Calculated properties

Calculations on BaFeF4 (Cmc2_1, no. 36) with RPBE yield a magnetization M of 0.67 μ_B/atom.
With LAK, we obtain for CrMnPGe (Cm, no. 8) (-3% uniaxial strain along [100], other dimensions held) (remark: doubtful) a magnetization M of 0.00 μ_B/atom.
Calculations on MnPdCoPt5 (Pmm2, no. 25) with LAK yield a magnetization M of 0.96 μ_B/atom.
With DFT-LDA, we obtain for CaCoO2 (P4/mmm, no. 123) a magnetization M of 0.40 μ_B/atom.
With r²SCAN, we obtain for Sc3SiVO9 (P6_3, no. 173) a magnetization M of 0.00 μ_B/atom.
Calculations on Zr3VN4 (Pm-3m) (-0.5% biaxial strain in the (001) plane) with GGA-PBE yield a magnetization M of 0.00 μ_B/atom.
With optB86b-vdW, we obtain for SnReTe4 (P-6m2, no. 187) (at 3 GPa) a magnetization M of 0.02 μ_B/atom.
Calculations on CeNO4 (Cmcm, no. 63) (-3% uniaxial strain along [100]) with GGA-PBE yield a magnetization M of 0.17 μ_B/atom.
With AM05, we obtain for MnFeP2 (Pmc2_1, no. 26) a magnetization M of 0.20 μ_B/atom.
With GGA-PBEsol, we obtain for Na2Mn2AsSb (P4mm, no. 99) (+2.4% uniaxial strain along [110]) a magnetization M of 0.00 μ_B/atom.
With GGA-PBE, we obtain for V2WTiO8 (Pm, no. 6) (on the lattice of Nb2WTiO8) a magnetization M of 0.29 μ_B/atom.
Calculations on CoAl (R-3m, no. 166) with GGA-PBEsol yield a magnetization M of 0.30 μ_B/atom.